| crystal | system | functional | remark | result |
|---|---|---|---|---|
| Ru(0001) (clean surface) | reaction HfCpCl3 → C5H4Cl3Hf* + H* (by C-H scission; HfCpCl3 = trichloro(cyclopentadienyl)hafnium) at a full inhibitor layer of butanethiol (bound by BuSH → C4H9S* + ½ H2; 5.7 per nm²), less one molecule per cell,, A = 1.57 nm² per cell | rev-vdW-DF2//r²SCAN+rVV10 | not checked against measurements; an unconfirmed saddle | transition-state level, with the zero of energy at the separated reactants 0.89 eV; activation energy from the adsorbed state 1.35 eV; ΔE_TS, inhibited minus uninhibited surface, each at its best site 2.86 eV |
| single titanium atom on the (110) face of tantalum | before reaction with the surface | RPBE | the same calculation in r2SCAN+rVV10 missed its lab check | energy gain on adsorption of an isolated atom, E(slab) + E(free atom) − E(adatom/slab) 4.43 eV |
| gas-phase reaction B(iBu)Cl2 → BHCl2 + Me2C=CH2 | - | transition-state theory on PBE0-D3(BJ) | not checked against measurements; the saddle lies below the separated products | log10 k∞ (s⁻¹) at 200 °C -2.2; log10 k∞ (s⁻¹) at 300 °C 0.4; log10 k∞ (s⁻¹) at 400 °C 2.3 |
| amorphous mixed oxide of indium, gallium and zinc in the atomic proportions 10:1:1 | In atom (neighbours O at 2.09, 2.11, 2.19 and 2.24 Å; H at 1.85 Å; nearest metal In at 3.25 Å; 1.85 Å from the defect) at an O vacancy holding one H (charge +1; as H on metal; the missing O was bonded to 4 In; nearest metals In at 2.2 Å, In at 2.2 Å, In at 2.5 Å, In at 3.1 Å and Zn at 3.4 Å) | DFT-r2SCAN | not checked against measurements; a learned potential made the glass; without the cell's charged background, about 0.2 eV higher per unit of positive charge; with the core hole its sign may differ | initial-state In 1s core-level shift (CLS) from the mean In binding energy in the defect-free film 0.39 eV; defect-induced initial-state shift in the In 1s binding energy of the same atom 0.20 eV |